Calculations on HfZr3C4 (Cmmm) with r2SCAN yield an enthalpy of formation of -1.10 eV/atom.

With r2SCAN, we obtain for Cs₂AgAuO₂ (C2/m) (superlattice period 1 + 1) an enthalpy of formation of -0.91 eV/atom.

Calculations on Al₂GaSb₃ (I4̄m2) with PBE yield an enthalpy of formation of -0.16 eV/atom.

Calculations on Mo₂W₂S₄Se₃Te (Pm) (superlattice period 1 + 1) with rSCAN (remark: doubtful: it includes the strain energy of another functional's geometry) yield an enthalpy of formation of -0.75 eV/atom.

With PBE+D3(BJ), we obtain for TiMoSe₂S₂ (P3m1) (superlattice period 4 + 4) an enthalpy of formation of -0.96 eV/atom.

Calculations on a nanosheet of PtSe₂ with r2SCAN+SOC (remark: doubtful: it includes the strain energy of another functional's geometry) yield an enthalpy of formation of -0.43 eV/atom.

Calculations on cubic CsPbBr₃ with PET-OMAD-S (machine-learned potential) yield an enthalpy of formation of -1.39 eV/atom.

Calculations on TaVNbCN₂ (Amm2) (superlattice period 2 + 2) with PBEsol yield an enthalpy of formation of -0.91 eV/atom.